DFT results

Q: What does ωB97M-V/SMD//B3LYP-D4 give for the aqueous cleavage of the Si-F bond of Si(OSiH3)3-F (a cluster model of fluorinated SiO2) by water (helped by H3PO4) (3 further explicit waters, etchant at 1 mol/L, associative path) (remark: this method missed its lab check)?
A: The electronic energy of the pre-reaction complex with respect to the separated reactants is -34.7 kJ mol⁻¹, the TS1 electronic energy relative to the free reactants (Si-O bond forms) is -13.2 kJ mol⁻¹, the first-intermediate (adduct) electronic energy relative to the free reactants is -23.3 kJ mol⁻¹, the electronic energy of the second transition state (hydrogen transfer) with respect to the isolated reactants is -5.3 kJ mol⁻¹, the E_elec of the Si–F cleavage/H-transfer transition state TS3 relative to the sum of the isolated reactant energies is 3.2 kJ mol⁻¹ and the Eel(product complex) − Eel(separated reactants) is -23.0 kJ mol⁻¹.

Task: estimate the PBEsol on rescaled r²SCAN geometries result for a neutral monovacancy in vanadium (No. 229) (remark: not checked against measurements; run without spin, though r2SCAN would give the crystal moments).
Answer: ΔEf 2.57 eV
Measurements on V (bcc, Im-3m) find a vacancy formation energy of 2.1 eV.

Q: What does scalar-relativistic ωB97M-V give for a pair of neutral Si and I atoms in vacuum (lowest-lying state found, classical elastic scattering, repulsive part of the interaction, vs. relative kinetic energy) (remark: not checked against measurements)?
A: The momentum-transport cross section for collisions at 100 eV is 4.39 Å², the momentum-transport cross section for collisions at 300 eV is 2.52 Å², the momentum-transport cross section for collisions at 1000 eV is 1.28 Å² and the momentum-transport cross section for collisions at 3000 eV is 0.603 Å².

Task: estimate the r²SCAN+rVV10 with HSE06 band edges result for Y on As's site in As2Se3 (C2/m) (on the 4i site with 6 Se neighbours at a mean 2.68 Å, in the growth that favours it most, with chemical potentials relative to the elements of -5.19 eV for Y and 0 eV for As) (remark: not checked against measurements).
Answer: formation energy E_f of the defect with charge +2 for a Fermi level at the top of the valence band 0.97 eV, formation energy E_f of the defect with charge 0 for a Fermi level at the top of the valence band 0.40 eV and formation energy for EF in the middle of the band gap 0.40 eV

Q: What does rev-vdW-DF2//r²SCAN+rVV10 give for the reaction O-H* + MoCl5 → O-MoCl4* + HCl at a full inhibitor layer of iodoethane (bound by EtI + H* → C2H5* + HI; 4.5 per nm²) on a-Al2O3 with an OH site density of 7.2 sites/nm² (1.11 nm² supercell) (remark: not checked against measurements; one patch of a glass that a learned potential made; the slab has a lower form)?
A: The reaction energy between isolated reactants and isolated products is -0.73 eV.

Task: estimate the HSE06 result for V_S–Cl_S vacancy–substitution complex, coplanar, in isolated monolayer 2H-WS2 (remark: such sites, shapes and spins missed their lab check).
Answer: overall spin moment when the charge is +1 0.0 Bohr magnetons, shortest Cl–W bond length, charge state +1 2.44 Å, Bader partial charge on the Cl atom, cell charge +1 -0.54 e, overall spin moment when the charge is 0 1 Bohr magnetons, shortest Cl–W bond length, charge state 0 2.48 Å and Bader partial charge on the Cl atom, cell charge 0 -0.56 e

Task: estimate the HSE06 result for filled β-Mn-type Re2Mo3C (crystal structure from r2SCAN).
Answer: ⟨vF⟩ 2.42 ×10⁵ m/s

Task: estimate the transition-state theory on rev-vdW-DF2//r²SCAN+rVV10 result for the reaction HfCl4 → HfCl3* + Cl* at a full inhibitor layer of butylphosphonic acid (bound by BuPO3H2 → PC4H10O3* + ½ H2; 5.7 per nm²), less one molecule per cell, on bare Ru(0001) surface (cell footprint 1.57 nm², gas pressure set to 10 Pa) (remark: not checked against measurements; from a constrained structure, not a true saddle; the inhibitors move aside, over an unknown barrier; the reference layer relaxed to a lower form; the top may be a constrained point on the way into the layer; with estimated vibrations).
Answer: log10 of the net rate per site in s⁻¹ at 150 °C, for this reaction in the absence of competing ones -19.5, log10 of the net rate per site in s⁻¹ at 250 °C, for this reaction in the absence of competing ones -15.7 and log10 of the net rate per site in s⁻¹ at 350 °C, for this reaction in the absence of competing ones -13.1

Task: estimate the rev-vdW-DF2 result for the reaction BCl2* → BCl* + Cl* on Rh(111).
Answer: Cl-B bond length in the transition state (breaking bond) 2.31 Å, magnitude of the imaginary frequency at the transition state in the rigid-slab approximation 253 cm-1, net Bader charge on the adsorbate in the activated complex -0.16 e and zero-point energy correction to the forward activation energy -0.02 eV

Q: What does RPBE//rev-vdW-DF2 give for the reaction 3 Ir(acac)3(g) + 5 SiH4(g) → Ir3Si5(s) + 9/2 CH3CHCH2(g) + 9 CH2CO(g) + 9/2 C2H4(g) + 9/2 CO2(g) + 10 H2(g) (acac: acetylacetonate) (remark: this method missed its lab check, putting depositions too far uphill)?
A: The ΔE_rxn (electronic) is 3.75 eV, the ΔG at 200 °C with each gas at 1 bar is -16.42 eV, the ΔG at 300 °C with each gas at 1 bar is -20.18 eV and the ΔG at 400 °C with each gas at 1 bar is -23.92 eV.

Task: estimate the HSE06 result for Zn on Ga's site next to interstitial H in InGaZnO4 (P2/m) (Ga and Zn ordered in rows, charge +1, spin 1/2, about C1 symmetry).
Answer: summed spin population Σρ(Ga) -0.01 electrons, summed spin population Σρ(H) 0.00 electrons, summed spin population Σρ(In) -0.01 electrons, summed spin population Σρ(O) 1.00 electrons and summed spin population Σρ(Zn) 0.02 electrons

Task: estimate the r²SCAN+rVV10 result for a surface Mo atom (bonded to 10 Mo, and to O of the adsorbate; 0.1 Å above the adsorbate-free surface's top heavy atom; one of 2 alike) beside intact adsorbed MeCHO on pristine Mo(110) (θ = 0.89 nm⁻²).
Answer: smallest bond length d(Mo–Mo) 2.66 Å, d_max(Mo–Mo) 3.18 Å and molybdenum–oxygen bond distance to the adsorbate 2.19 Å

Task: estimate the HSE06 result for an interface-adjacent O vacancy for o-Hf0.5Zr0.5O2(100) on a-SiO2 (a-SiO2 side, 5.8 Å from interface 2, site with 2 Si nearest neighbors) (remark: one site in one model; this method missed its lab check).
Answer: one third of the trace of the 29Si hyperfine tensor A, atom with the most spin, charge state +1 -320.0 MHz

Q: What does HSE06 give for substitutional Ta in diamond cubic silicon (spin magnetic moments of 0 and 1 μB in charge states +1 and 0, respectively) (remark: one vibration describes it poorly; such values missed their lab check)?
A: The dimensionless Huang–Rhys coupling constant S for the defect relaxing in charge state +1 from its charge 0 geometry is 11, the 1D effective phonon energy ħΩ, charge +1, +1/0 CCD is 12 meV, the dimensionless Huang–Rhys coupling constant S for the defect relaxing in charge state 0 from its charge +1 geometry is 43 and the 1D effective phonon energy ħΩ, charge 0, +1/0 CCD is 12 meV.

Task: estimate the RPBE on rescaled r²SCAN geometries result for interstitial F in TaN (P-6m2) (under 1 bar each of HF and H2, if no compound forms) (remark: not checked against measurements).
Answer: log₁₀ solubility of F (F/host atomic ratio) at 100 °C -62.4, log₁₀ solubility of F (F/host atomic ratio) at 400 °C -37.1 and log₁₀ solubility of F (F/host atomic ratio) at 800 °C -25.3

Q: What does r²SCAN+rVV10 give for a free-standing (01-11) film of 6 cation layers cut from hexagonal (P-3m1) La2O3 (indexed on a 3.9 × 3.9 × 6.1 Å cell, 2×1 cell, with 3 H2O taken up on each face per 55 Å² cell) (remark: not checked against measurements)?
A: The ECN of cation layer 1 from each surface, averaged over the two sides is 6.3, the ECN of cation layer 2 from each surface, averaged over the two sides is 6.0 and the ECN of cation layer 3 from each surface, averaged over the two sides is 5.9.